DFT-PBEsol gives Cu diffusion along the Σ13 (31-40)[0001] symmetric tilt grain boundary in hcp Ru (remark: the same calculation in r2SCAN missed its lab check) an Em of the Cu–vacancy complex on Ru sites, ∥ [0001] of 1.70 eV, an Em of the Cu–vacancy complex on Ru sites, ∥ [5-720] of 1.84 eV, a Cu interstitial/interstitialcy migration energy, [0001] direction of 1.76 eV and a Cu interstitial/interstitialcy migration energy, [5-720] direction of 2.12 eV.